Task: estimate the evGW0@r2SCAN result for a neutral vacancy on the oxygen sublattice (next to 1 Ag, 1 Pd and 2 Sc) in Sc$_{3}$PdAg$_{3}$O$_{8}$ (C2/m) (supercell size: 30 atoms).
Answer: calculated max. energy gap near E$_{F}$ 2.368 eV and calculated electronic gap between occupied and empty levels 2.368 eV